First-principles data

Q: What does HSE06 give for Sc4BiSe3 in Pmmm?
A: The DOS near E_F (about ±0.2 eV) is 0.416 states/eV per atom.

Q: What does PBEsol give for Hf4C3O in Cmmm?
A: The ΔE_f is -1.51 eV per atom.

Task: estimate the PBEsol result for 3R-AgScO2.
Answer: volume per atom 13.6 Å^3/atom

Q: What does PET-OMat-S (machine-learned potential) give for CaLa2Ag6 in P6/mmm (-0.8% uniaxial strain along [11-20])?
A: The volume per atom is 24.8 Å^3/atom.